orthorhombic intermetallic TaW5Mo6(001) slab (space group Immm), 20.1-Å-thick slab
functional: r2SCAN
remark: doubtful
average DOS within approximately ±0.2 eV of the Fermi level: 0.558 states/eV per atom

monoclinic CFeGe2MnSc2(010) slab (space group Cm), 5.5-Å-thick slab
functional: r2SCAN
average DOS within approximately ±0.2 eV of the Fermi level: 0.584 states/eV per atom
spin polarization near the Fermi level: 3.30 %
largest local spin magnetic moment μ_spin: 3.000 μ_B

tetragonal intermetallic TaFePt2(100) slab (space group I4/mmm), 7.7-Å-thick slab
functional: rev-vdW-DF2
average DOS within approximately ±0.2 eV of the Fermi level: 0.979 states/eV per atom
spin polarization near the Fermi level: -14.18 %
largest local spin magnetic moment μ_spin: 2.761 μ_B

Ag3Te (space group P63/mmc)
functional: HISS
average DOS within approximately ±0.2 eV of the Fermi level: 0.107 states/eV per atom

Sn3BiTe4 (space group R-3m), (10-10) surface, 5.3 Å film
functional: HSE06
average DOS within approximately ±0.2 eV of the Fermi level: 0.227 states/eV per atom

orthorhombic intermetallic Rh2Pt(100) slab (space group Pnma), 8.1-Å-thick slab
functional: PBEsol
average DOS within approximately ±0.2 eV of the Fermi level: 1.929 states/eV per atom

HfRhCuAl (space group F-43m)
functional: optPBE-vdW
average DOS within approximately ±0.2 eV of the Fermi level: 0.595 states/eV per atom
mean carrier speed at the Fermi energy: 4.162 10⁵ m/s

orthorhombic lanthanum oxide LaO3(001) slab (space group Cmcm), 10.4-Å-thick slab
functional: r2SCAN
remark: doubtful: the cell's symmetry or starting geometry may have kept it from a lower structure
average DOS within approximately ±0.2 eV of the Fermi level: 0.638 states/eV per atom

SrAg2Zn (space group R3m), (11-20) surface, 4.5 Å film
functional: PBEsol
average DOS within approximately ±0.2 eV of the Fermi level: 0.350 states/eV per atom

tetragonal intermetallic Ta8Ag(110) slab (space group I4/mmm), 13.6-Å-thick slab
functional: MS-PBEl
average DOS within approximately ±0.2 eV of the Fermi level: 1.070 states/eV per atom

tetragonal tantalum tungsten carbide Ta2WC3 (space group I4/mmm)
functional: r²SCAN+rVV10
average DOS within approximately ±0.2 eV of the Fermi level: 0.362 states/eV per atom

monoclinic zirconium cobalt silicide Zr2CoSi2(010) slab (space group C2/m), 7.7-Å-thick slab
functional: HSE12s
average DOS within approximately ±0.2 eV of the Fermi level: 0.554 states/eV per atom

tetragonal intermetallic WPt8 (space group I4/mmm)
functional: r2SCAN
average DOS within approximately ±0.2 eV of the Fermi level: 0.864 states/eV per atom

HfB12 (space group Fm-3m), (001) surface, 3.7 Å film
functional: TM
average DOS within approximately ±0.2 eV of the Fermi level: 0.458 states/eV per atom

tetragonal VO (vanadium monoxide) (space group P4/nmm), (100) surface plane, 7.0-Å-thick slab
functional: r2SCAN
average DOS within approximately ±0.2 eV of the Fermi level: 0.690 states/eV per atom

monoclinic hafnium niobium cobalt silicide HfNbCoSi2(010) slab (space group C2/m), 3.8-Å-thick slab
functional: r2SCAN
average DOS within approximately ±0.2 eV of the Fermi level: 0.858 states/eV per atom